Simulation summary

At the harmonic transition-state theory on RPBE//rev-vdW-DF2 level, the CH2CH* fragmentation step giving CH2* + CH* on a NiSi(111) slab with an Ni/Si mixed termination (remark: the barrier may be too low, as DFT didn't follow the whole path) shows a log10 kf(200 °C) in s⁻¹ of -6.4, a log10 kf(300 °C) in s⁻¹ of -3.0, a log10 kf(400 °C) in s⁻¹ of -0.5 and a lg(k_rev/s⁻¹) at 300 °C, site-normalised, unit coverages of 0.4.
At the harmonic transition-state theory on rev-vdW-DF2 level, the reaction H2* → 2 H* on Ir(111) precovered with 23.3 B per nm² (1.03 nm² cell) (remark: this method missed its lab check on clean surfaces' barriers; the search may have missed a lower arrangement of the layer) shows a log10 kf(200 °C) in s⁻¹ of 6.9, a log10 kf(300 °C) in s⁻¹ of 7.5, a log10 kf(400 °C) in s⁻¹ of 7.9, a lg(k_rev/s⁻¹) at 300 °C, site-normalised, unit coverages of -0.4 and a log₁₀ of the surface reaction probability per collision from the gas phase at 300 °C of -3.9.
According to harmonic transition-state theory on r²SCAN+rVV10//rev-vdW-DF2, the elementary step *HfHN → *HfH + *N on the Hf/N-terminated (100) facet of HfN (remark: the same calculation in rev-vdW-DF2 missed its lab check on barriers; the program warned about an electronic state; the saddle has no imaginary mode on a rigid slab) has a log10 kf(200 °C) in s⁻¹ of -18.8, a log10 kf(300 °C) in s⁻¹ of -13.4, a log10 kf(400 °C) in s⁻¹ of -9.6 and a lg(k_rev/s⁻¹) at 300 °C, site-normalised, unit coverages of 11.4.
According to harmonic transition-state theory on r²SCAN+rVV10//rev-vdW-DF2, scission of chemisorbed SiCl3CH3 into adsorbed SiCl2CH3 and adsorbed Cl on CsCl-type RuSi(110) with Ru/Si termination (remark: the same calculation in rev-vdW-DF2 missed its lab check on barriers; DFT didn't follow the whole path) has a log10 kf(200 °C) in s⁻¹ of 3.9, a log10 kf(300 °C) in s⁻¹ of 5.3, a log10 kf(400 °C) in s⁻¹ of 6.3, a lg(k_rev/s⁻¹) at 300 °C, site-normalised, unit coverages of -1.2 and a log₁₀ of the surface reaction probability per collision from the gas phase at 300 °C of -5.9.
At the harmonic transition-state theory on rev-vdW-DF2 level, the reaction Ni(cyclo[C(CHCH3)CHCHCHCH])* → Ni* + cyclo[C(CHCH3)CHCHCHCH]* on Ni-terminated δ-Ni2Si(100) (axes b < a < c) (remark: this method missed its lab check on barriers) shows a log10 kf(200 °C) in s⁻¹ of 3.2, a log10 kf(300 °C) in s⁻¹ of 4.9, a log10 kf(400 °C) in s⁻¹ of 6.2 and a lg(k_rev/s⁻¹) at 300 °C, site-normalised, unit coverages of 9.1.
According to harmonic transition-state theory on RPBE//rev-vdW-DF2, the reaction MoCp(CO)2(NO)* → MoCp(CO)(NO)* + CO* on Mo(321) precovered with 1.8 (Cp) per nm² (periodic surface cell of 1.67 square nanometres) (remark: an adsorbed state may be short-lived; may be too fast, as any rise to the separated fragments isn't counted) has a log10 kf(200 °C) in s⁻¹ of 8.1, a log10 kf(300 °C) in s⁻¹ of 8.9 and a log10 kf(400 °C) in s⁻¹ of 9.5.
According to harmonic transition-state theory on rev-vdW-DF2, the reaction CH2CC* → CH2C* + C* on Al-terminated Al3Ti(110) (remark: this method missed its lab check on barriers; the saddle has no imaginary mode on a rigid slab) has a log10 kf(200 °C) in s⁻¹ of 1.7, a log10 kf(300 °C) in s⁻¹ of 3.6, a log10 kf(400 °C) in s⁻¹ of 4.9 and a lg(k_rev/s⁻¹) at 300 °C, site-normalised, unit coverages of 7.9.
According to harmonic transition-state theory on optB88-vdW//rev-vdW-DF2, the reaction Ru(EtCp)(dmpd)* + O* → Ru(EtCp)* + CH3C(CH2)CHC(CH3)CH2O* on Ru(0001) (dmpd: 2,4-dimethylpentadienyl) (remark: the same calculation in rev-vdW-DF2 missed its lab check on barriers; an adsorbed state has a lower form, perhaps behind a barrier; the path may rise further; a lower path, on which other bonds change too, may exist; only an estimate, as no saddle converged) has a log10 of the forward rate constant in s⁻¹ at 200 °C, per site at unit coverages of -1.2, a log10 of the forward rate constant in s⁻¹ at 300 °C, per site at unit coverages of 1.1 and a log10 of the forward rate constant in s⁻¹ at 400 °C, per site at unit coverages of 2.7.